Computed values

- rock-salt SiC (space group Fm-3m), +3.6% uniaxial strain along [111], other dimensions held: DFT-PBE DOS near EF (about ±0.2 eV) 0.166 states/eV per atom, average band velocity magnitude at EF 5.867 10⁵ m/s, uniaxial tensile stress (negative in compression) 21.93 GPa
- Cs2HgGeCl6 (space group Amm2): PBE+D3(BJ) DOS near EF (about ±0.2 eV) 0.039 states/eV per atom
- CrB-type CaSi, at p = 2 GPa: DFT-r2SCAN DOS near EF (about ±0.2 eV) 0.378 states/eV per atom
- cubic Mg2Sn, at p = 3 GPa: DFT-PBE (remark: doubtful) DOS near EF (about ±0.2 eV) 0.073 states/eV per atom
- VN (space group P63mc): WC (remark: doubtful) DOS near EF (about ±0.2 eV) 0.471 states/eV per atom, average band velocity magnitude at EF 2.309 10⁵ m/s
- NaGa2 (space group I4/mmm): WC DOS near EF (about ±0.2 eV) 0.279 states/eV per atom, average band velocity magnitude at EF 9.683 10⁵ m/s
- CuSbTe2 (space group R3m), at p = 4 GPa: DFT-r2SCAN DOS near EF (about ±0.2 eV) 0.520 states/eV per atom, average band velocity magnitude at EF 6.908 10⁵ m/s
- AgCu2In (space group Pm): TPSS DOS near EF (about ±0.2 eV) 0.321 states/eV per atom